At the ωB97M-V//PBE0-D3(BJ) level, the gas-phase reaction Ge(SiH3)4 → Ge(SiH3)3 + SiH3 shows a bond dissociation energy at 298 K (as an enthalpy) of 290.3 kJ/mol, a reaction Gibbs energy, ΔrG, at T = 298 K and p = 1 bar of 238 kJ/mol, a reaction Gibbs energy, ΔrG, at T = 500 K and p = 1 bar of 201 kJ/mol and a reaction Gibbs energy, ΔrG, at T = 700 K and p = 1 bar of 164 kJ/mol. At the r²SCAN level, trigonal silica (SiO2) [P3121] (α-quartz structure, in shear on (0001) along [-12-10], other stresses relaxed) (remark: the indices depend on the axes' setting, which may be turned 180° about c from the usual one) shows a linear-elastic shear modulus of 50 GPa. According to LAK with a full core hole on r2SCAN geometries, an O atom (neighbours Ga at 1.79 Å (which has 4 O), Zn at 1.90 Å (4 O), Zn at 1.92 Å (4 O)) in a-InGaZnO4 at a low density of 4.75 g/cm³ (defect-free, quenched sample 4, 1 eV broadening, energy scale calibrated to ZnO's measured peak) (remark: such values missed their lab check; a learned potential made the glass) has an O K-edge XANES onset energy at σ = 0.25 Mb of 531.88 eV, a normalized first moment of the O K-edge XAS spectrum over 528–548 eV of 538.74 eV, an energy position of peak 1 of 2 in the O K-edge X-ray absorption near-edge structure of 536.9 eV and a position of the 2nd of 2 oxygen K-edge absorption peaks of 541.0 eV. According to rev-vdW-DF2, the (100) surface of WSi2 [I4/mmm] (axes: 3.2 × 3.2 × 7.9 Å) (remark: not checked against measurements) has an E_surf of 2.86 J/m². At the optB88-vdW//rev-vdW-DF2 level, the surface reaction SiF2(a) → SiF(a) + F(a) on the Si termination of hexagonal MoSi2(10-11) (remark: not checked against measurements) shows an energy change of the surface reaction, each species adsorbed on its own of 0.15 eV. At the HSE06 on r2SCAN geometries level, an O atom (bonded to 2 Ga and 1 Zn; 3.90 Å from the defect) at an O vacancy holding one H (charge +1; as H on metal; the missing O was bonded to 2 In and 2 Zn; nearest metals In at 2.1 Å, In at 2.3 Å, Zn at 2.5 Å, Zn at 3.1 Å and In at 3.7 Å) in amorphous In-Ga-Zn oxide (In:Ga:Zn = 2:1:2) (remark: such values missed their lab check; a learned potential made the glass) shows a ¹⁷O C_Q of -4.91 MHz. At the ωB97M-V/SMD//B3LYP-D4 with 12 explicit outer waters plus a DLPNO-CCSD(T) correction found without them level, the association of [Pb(NH3)5]²⁺ and NH3 yielding [Pb(NH3)6]²⁺ in aqueous medium (remark: the same calculation in ωB97M-V/SMD missed its lab check; the method's mean absolute error on like measurements is 2.3 log units; a species often fell apart among outer waters) shows a log10 of the stability constant at 25 °C of -3.4. At the HSE06-D3(BJ)//r2SCAN+rVV10 level, the ligand transfer F* + Si(CH3)4 → CH3* + SiF(CH3)3, which hands CH3 to the added Al atom (originally bonded to 5 F) on α-AlF3(01-12) with an added AlF3 monomer (1.92 nm² cell) (remark: not checked against measurements) shows a reactant adsorption energy before reaction (negative means binding) of -0.88 eV, a reaction energy before product desorption, relative to the separated reactants of -1.01 eV and a reaction energy from the separated reactants to the separated products, in the surface's lowest form found of 0.16 eV. At the LAK + Landauer transport level, the Σ19 (331)[1-10] symmetric tilt grain boundary in rock-salt HfN (remark: the same calculation in r2SCAN missed its lab check on pure metals' clean boundaries) shows a specific resistance of 1.25 fΩ m², a mean electron reflection probability of 59.0 % and a Landauer conductance per unit cross-sectional area of 0.4723 ×10¹⁵ S/m². At the LDA level, the 8-formula-unit CaTiO3 perovskite supercell with 1 La substituted for Ca and 1 Al for Ti (one quasi-random cell, stress-free, space group P1, pseudocubic axes a ≤ b ≤ c) (remark: the same calculation in r2SCAN+rVV10 missed its lab check) shows an ω_soft (E ∥ a) of 94 cm⁻¹, a soft phonon frequency for polarization along b of 82 cm⁻¹, a polar soft-mode frequency ωSM along c of 77 cm⁻¹, a soft-mode fraction of the ionic dielectric constant along a of 0.14, a fraction of the b-axis ionic permittivity due to the soft mode of 0.30 and a c-axis soft-mode contribution normalized to the c-axis ionic dielectric constant of 0.47. According to PBEsol, t-phase ZrO2 (space group P42/nmc) with 6.25 cation% Al and 6.25 cation% Ta (clamped to the polar phase's (001) plane at 0% biaxial strain, in its own lowest orientation, one quasi-random Zr28Al2Ta2O64 cell) (remark: not checked against measurements; the tetragonal cell is distorted, and is tetragonal only on average) has an average high-frequency dielectric constant ε∞ of 5.43. At the PBE0-D3(BJ)/SMD//B3LYP-D4 level, acid hydrolysis of the Ge–O bond in the GeO2 cluster model Ge(OH)F2-OGe(OH)3 by aqueous H3O⁺ (3 further explicit waters, etchant at 1 mol/L, associative path) (remark: this method missed its lab check; in ωB97M-V/SMD it lies below a neighboring minimum, so is no barrier from that side; probably too high, as the hydronium must stay beside the bond) shows a ΔG(separated reactants → H-transfer TS3) at 25 °C of 22.5 kJ/mol. At the r2SCAN+rVV10 level, a single W adatom on the W(211) surface (remark: this method missed its lab check on metal adatoms; the program warned about an electronic state; the slab's magnetism may be an artefact) shows an adsorption energy relative to the free atom (negative = bound) of -7.295 eV. According to HSE06 + a hydrogenic model with r2SCAN's band mass, the Na_Pb defect in tetragonal lead titanate (remark: the host's gap is unsure; not checked against measurements) has an acceptor ionization energy (0/-) of 0.00 eV and a transition level ε(0/-) measured down from the CBM of 3.15 eV. At the transition-state theory on HSE06-D3(BJ)//r2SCAN+rVV10 with a CCSD(T) cluster correction level, the reaction Si-H* + AlCl3 → Si-AlCl2* + HCl (ligand exchange on a hydrogen-ended surface) on Si(111) with each surface Si atom capped by one hydrogen atom (1.15 nm² cell) (remark: not checked against measurements) shows a log10 of the gas-surface reaction rate per available site (s⁻¹) at a reactant partial pressure of 1 Torr and 100 °C of -13.0, a log10 of the gas-surface reaction rate per available site (s⁻¹) at a reactant partial pressure of 1 Torr and 200 °C of -9.8, a log10 of the gas-surface reaction rate per available site (s⁻¹) at a reactant partial pressure of 1 Torr and 300 °C of -7.8, a log10 of the gas-surface reaction rate per available site (s⁻¹) at a reactant partial pressure of 1 Torr and 400 °C of -6.3, a common logarithm of the rate coefficient in s⁻¹ for reaction from the adsorbed state at T = 100 °C of -10.7 and a common logarithm of the rate coefficient in s⁻¹ for reaction from the adsorbed state at T = 200 °C of -5.8. At the HSE06 level, the (N_i + H_i) complex in gallium nitride (GaN) (in its lowest form at each charge) (remark: the pair may not be bound; it may have changed its form; a charge isn't stable at this strain; not checked against measurements) shows a thermodynamic transition level ε(+2/+1) relative to the valence band maximum under -2% biaxial strain in the (001) plane of -0.015 eV. According to transition-state theory on r2SCAN-D4//PBE0-D3(BJ), the gas-phase reaction ReO3Me + NH3 → ReO3(NH2) + CH4 (remark: not checked against measurements; the barrier from the reactants' complex may be much higher) has a decadic logarithm of the rate per molecule (s⁻¹) at T = 200 °C with 100 Pa of the co-reactant of -13.3, a decadic logarithm of the rate per molecule (s⁻¹) at T = 300 °C with 100 Pa of the co-reactant of -10.5 and a decadic logarithm of the rate per molecule (s⁻¹) at T = 400 °C with 100 Pa of the co-reactant of -8.5. At the RPBE//rev-vdW-DF2 level, SiF2N(CH3)2 adsorbed on Si-terminated PtSi(011) (axes b < a < c) (remark: the same calculation in rev-vdW-DF2 missed its lab check) shows a ΔE_form against gas-phase CH4, NH3, SiH4, HF and H2 of -0.88 eV. According to r2SCAN ΔSCF on r2SCAN+rVV10 geometries, an S atom (in SH; bonded to H, and to 2 Zr of the surface; accepting an H bond from O) of reacted H2S (split into SH (on Zr) and H (on O)) on hydroxyl-covered monoclinic ZrO2(-111) with a bridging OH density of 4.5 × 10¹⁴ cm⁻² (coverage 0.75 per nm²) (remark: its lab check passed, but had no case like this; other products may be lower) has a S 2p3/2 core-level binding energy (CLBE, from the surface's pre-adsorption vacuum level, aligned to one measured peak) of 166.47 eV. According to CCSD(T)//ωB97X-D3(BJ), the protonolysis reaction TaCl5(g) + H2O2(g) → Ta(OOH)Cl4(g) + HCl(g) (remark: the same calculation in ωB97M-V missed its lab check on activation energies; its basis overbinds saddles with such heavy atoms, so the barrier is probably too low) has a H(TS) − H(separated reactants) at 298 K on the singlet (S = 0) surface of 10.6 kJ/mol. At the LDA on r2SCAN+rVV10 geometries level, a polar orthorhombic ZrO2(111) thin film (space group Pca2_1) with silicon-terminated NiSi2(111) top and bottom electrodes shorted together (6 cation planes thick, fluorite-type NiSi2 strained to fit the film, abrupt single-domain model, polarization counted from cubic fluorite) (remark: the same calculation in r2SCAN+rVV10 missed its lab check; the electrode is strained by up to 5.6%; includes any change in the interface's bonding) shows an electron barrier with polarization pointing away from the electrode minus that with it pointing toward the electrode of -0.35 eV. According to rev-vdW-DF2//r2SCAN+rVV10, the reaction HfCp(NMe2)3 → C11H22HfN3* + H* (by C-H scission; HfCp(NMe2)3 = (cyclopentadienyl)tris(dimethylamido)hafnium) at a full inhibitor layer of pyridine (bound by pyridine → pyridine*; 2.5 per nm²) on pristine Ru(0001) (1.57 nm² cell) (remark: not checked against measurements; an unconfirmed saddle) has a transition-state energy relative to the separated reactants of 0.27 eV, an energy barrier with respect to the adsorbed state of 1.08 eV and a TS energy on the inhibited surface relative to that on the uninhibited surface, each at its best site of 2.60 eV. At the ωB97M-V/C-PCM//B3LYP-D4 level, the aqueous cleavage of the Si-C bond of Si(OH)3-CH2Cl (a cluster model of a low-k film, as made or after a plasma) by HF (3 further explicit waters, etchant at 1 mol/L, associative path) (remark: this method missed its lab check) shows a ΔG‡ at 25 °C (maximum rise in G from the reactants or any prior minimum) of 150.4 kJ/mol and a log10 k (Eyring, per bond, k in s⁻¹, 25 °C, 1 M etchant) of -13.6. According to optB88-vdW//rev-vdW-DF2, CH3CH(C)OH(ads) on Co(0001) (remark: the same calculation in rev-vdW-DF2 missed its lab check) has an E_form (ref. CH4(g), H2O(g), H2(g)) of 2.60 eV.